HSE06 gives N_O in MgScGaO4 (space group Imma) (Wyckoff site 8i, x = 0.24, y = 0.25, z = 0.0) a (+1/0) donor level above the valence band of 1.31 eV, a (+1/0) donor level below the conduction band of 3.47 eV, a (0/-1) acceptor level above the valence band of 2.27 eV and a (0/-1) acceptor level below the conduction band of 2.51 eV.

HSE06 gives V_Be in LiBeP (space group P4/nmm) a (0/-2) transition level above the valence band of 0.22 eV and a (0/-2) transition level below the conduction band of 1.55 eV.

r2SCAN with HSE06 band edges gives Li_Zn in Cu2ZnSnS4 (space group I-4) a (0/-1) acceptor level above the valence band of 0.06 eV and a (0/-1) acceptor level below the conduction band of 1.25 eV.

PBE0 predicts that a N_O-C_O pair in bixbyite In2O3 (remark: C_O–N_O(+5) may not be converged) has a (+5/+3) transition level above the valence band of 1.80 eV.

r2SCAN with HSE06 band edges gives N_i in A-type La2O3 (remark: further charges may be stable) a (+3/+2) triple donor level above the valence band of 1.13 eV, a (+3/+2) triple donor level below the conduction band of 4.16 eV, a (+2/+1) double donor level above the valence band of 1.65 eV, a (+2/+1) double donor level below the conduction band of 3.63 eV, a (+1/0) donor level above the valence band of 2.13 eV and a (+1/0) donor level below the conduction band of 3.15 eV.

HSE06 predicts that Nb_Hf in ordered Hf0.75Zr0.25S2 (space group R-3m) has a (+1/0) donor level above the valence band of 1.04 eV, a (+1/0) donor level below the conduction band of 0.67 eV, a (0/-1) acceptor level above the valence band of 1.55 eV and a (0/-1) acceptor level below the conduction band of 0.15 eV.

DD-RSH-CAM predicts that O vacancy in SrLa2O4 (space group Fd-3m) (remark: further charges may be stable) has a (+2/+1) double donor level above the valence band of 3.92 eV, a (+2/+1) double donor level below the conduction band of 2.67 eV, a (+1/0) donor level above the valence band of 5.13 eV and a (+1/0) donor level below the conduction band of 1.46 eV.

HSE06 gives a Zr_Hf-Al_Hf pair in monoclinic HfO2 (space group P2_1/c) (remark: the host may rearrange around Al_Hf–Zr_Hf(+1)) a (+1/0) donor level above the valence band of 0.48 eV and a (+1/0) donor level below the conduction band of 5.20 eV.

r2SCAN with HSE06 band edges predicts that V on Cd's site in CdBeS2 (space group I-42d) has a (+2/+1) double donor level above the valence band of 0.10 eV, a (+2/+1) double donor level below the conduction band of 3.43 eV, a (+1/0) donor level above the valence band of 1.77 eV, a (+1/0) donor level below the conduction band of 1.75 eV, a (0/-1) acceptor level above the valence band of 3.46 eV and a (0/-1) acceptor level below the conduction band of 0.06 eV.

r2SCAN with HSE06 band edges predicts that V_Zn in gahnite (ZnAl2O4) has a (-1/-2) double acceptor level above the valence band of 2.43 eV and a (-1/-2) double acceptor level below the conduction band of 3.55 eV.

HSE06 gives a H_i-V_O pair in baddeleyite (ZrO2) a (-1/-2) double acceptor level above the valence band of 5.07 eV and a (-1/-2) double acceptor level below the conduction band of 0.14 eV.

r2SCAN with HSE06 band edges predicts that interstitial Ge in Ca4GeN4 (space group P21/c) (remark: further charges may be stable) has a (+2/0) transition level above the valence band of 1.52 eV, a (+2/0) transition level below the conduction band of 0.93 eV, a (0/-1) acceptor level above the valence band of 1.84 eV, a (0/-1) acceptor level below the conduction band of 0.61 eV, a (-1/-2) double acceptor level above the valence band of 2.36 eV and a (-1/-2) double acceptor level below the conduction band of 0.09 eV.

r2SCAN with HSE06 band edges gives F on O's site in Sr2ZrO4 (space group Pbam) (site 4g at 0.21 0.05 0) (remark: further charges may be stable) a (+1/0) donor level above the valence band of 4.53 eV and a (+1/0) donor level below the conduction band of 0.58 eV.

DD-RSH-CAM predicts that O_i in two-layer pseudowollastonite (CaSiO3) (space group C2/c) has a (+2/+1) double donor level above the valence band of 2.09 eV, a (+2/+1) double donor level below the conduction band of 6.83 eV, a (+1/0) donor level above the valence band of 2.44 eV, a (+1/0) donor level below the conduction band of 6.48 eV, a (0/-2) transition level above the valence band of 4.41 eV and a (0/-2) transition level below the conduction band of 4.51 eV.

r2SCAN+rVV10 with HSE06 band edges gives Se_i in ordered ZnTe0.5Se0.5 (space group P3m1) (remark: further charges may be stable) a (0/-2) transition level above the valence band of 1.36 eV and a (0/-2) transition level below the conduction band of 0.14 eV.

HSE06 gives V_B in RbBSe3 (space group P2_1/c) (remark: further charges may be stable) a (+1/0) donor level above the valence band of 0.68 eV, a (+1/0) donor level below the conduction band of 1.82 eV, a (0/-1) acceptor level above the valence band of 0.76 eV, a (0/-1) acceptor level below the conduction band of 1.74 eV, a (-1/-2) double acceptor level above the valence band of 2.00 eV and a (-1/-2) double acceptor level below the conduction band of 0.50 eV.

r2SCAN with HSE06 band edges gives V_Sc in Sc11Nb3O24 (space group P1) (on the 1a site, fractional coordinates 0.02, 0.8, 0.68) a (+3/+2) triple donor level above the valence band of 0.38 eV, a (+3/+2) triple donor level below the conduction band of 4.42 eV, a (+2/0) transition level above the valence band of 1.31 eV and a (+2/0) transition level below the conduction band of 3.48 eV.

DD-RSH-CAM predicts that F_O in barite (BaSO4) (on the 4c site with fractional coordinates (0.19, 0.25, 0.55)) has a (+1/-1) transition level above the valence band of 5.41 eV and a (+1/-1) transition level below the conduction band of 5.26 eV.

DD-RSH-CAM predicts that Li_i in AgPO3 (space group P2_1/c) (remark: further charges may be stable) has a (+1/0) donor level above the valence band of 5.44 eV and a (+1/0) donor level below the conduction band of 0.55 eV.

HSE06 predicts that V_O in Lu2SiO5 (space group P2_1/c) (4e site (0.4, 0.7, 0.5)) (remark: further charges may be stable) has a (+2/0) transition level above the valence band of 3.47 eV and a (+2/0) transition level below the conduction band of 2.88 eV.

r2SCAN+rVV10 with HSE06 band edges predicts that Te_Zn in ordered ZnTe0.25Se0.75 (space group P-43m) has a (-1/-2) double acceptor level above the valence band of 1.81 eV and a (-1/-2) double acceptor level below the conduction band of 0.32 eV.

HSE06 gives Ga on Cd's site in CdGaSbS (space group R3m) a (+1/0) donor level above the valence band of 0.90 eV and a (+1/0) donor level below the conduction band of 0.01 eV.

DD-RSH-CAM gives O on P's site in chalcopyrite Ga2AsP (space group I-42d) a (+1/0) donor level above the valence band of 1.17 eV, a (+1/0) donor level below the conduction band of 0.96 eV, a (0/-1) acceptor level above the valence band of 1.57 eV and a (0/-1) acceptor level below the conduction band of 0.56 eV.

r2SCAN with HSE06 band edges gives V_Zn in Mg2HgZnS4 (space group I-42m) (remark: further charges may be stable) a (+2/0) transition level above the valence band of 0.85 eV, a (+2/0) transition level below the conduction band of 1.94 eV, a (0/-1) acceptor level above the valence band of 1.40 eV, a (0/-1) acceptor level below the conduction band of 1.39 eV, a (-1/-2) double acceptor level above the valence band of 1.46 eV and a (-1/-2) double acceptor level below the conduction band of 1.33 eV.

HSE06 predicts that interstitial O in Sb2(SO4)3 (space group P21/c) has a (+2/0) transition level above the valence band of 1.44 eV, a (+2/0) transition level below the conduction band of 4.14 eV, a (0/-2) transition level above the valence band of 1.63 eV and a (0/-2) transition level below the conduction band of 3.95 eV.

r2SCAN+rVV10 with HSE06 band edges predicts that F_Te in Ag2InAlTe4 (space group I-4) (remark: further charges may be stable) has a (+1/-1) transition level above the valence band of 0.68 eV and a (+1/-1) transition level below the conduction band of 0.85 eV.

DD-RSH-CAM predicts that P on N's site in γ-Si3N4 (space group Fd-3m) (remark: further charges may be stable) has a (-1/-2) double acceptor level above the valence band of 4.89 eV and a (-1/-2) double acceptor level below the conduction band of 0.51 eV.

r2SCAN with HSE06 band edges gives V_Ga in beta-Ga2O3 (Wyckoff site 4i, x = 0.09, y = 0, z = 0.29) (remark: further charges may be stable) a (+3/+2) triple donor level above the valence band of 0.60 eV, a (+3/+2) triple donor level below the conduction band of 3.58 eV, a (+2/+1) double donor level above the valence band of 1.23 eV, a (+2/+1) double donor level below the conduction band of 2.95 eV, a (+1/-2) transition level above the valence band of 1.79 eV and a (+1/-2) transition level below the conduction band of 2.39 eV.

HSE06 predicts that V_Si in Ga2SiS (space group I-42d) (remark: further charges may be stable) has a (+2/0) transition level above the valence band of 0.39 eV, a (+2/0) transition level below the conduction band of 1.73 eV, a (0/-2) transition level above the valence band of 1.11 eV and a (0/-2) transition level below the conduction band of 1.00 eV.

r2SCAN with HSE06 band edges predicts that P_Si in Cu2MgSiSe3S (space group Cm) has a (+1/0) donor level above the valence band of 1.24 eV, a (+1/0) donor level below the conduction band of 0.97 eV, a (0/-1) acceptor level above the valence band of 1.54 eV and a (0/-1) acceptor level below the conduction band of 0.67 eV.

r2SCAN with HSE06 band edges gives O_i in tuite (Ca3(PO4)2) (remark: further charges may be stable) a (+1/0) donor level above the valence band of 1.35 eV, a (+1/0) donor level below the conduction band of 6.13 eV, a (0/-2) transition level above the valence band of 3.11 eV and a (0/-2) transition level below the conduction band of 4.37 eV.

r2SCAN predicts that a V_Ga-S_N pair in wurtzite GaN (remark: S_N–v_Ga can rearrange into a lower defect) has a (+1/0) donor level above the valence band of 0.63 eV, a (0/-1) acceptor level above the valence band of 1.00 eV and a (-1/-2) double acceptor level above the valence band of 1.39 eV.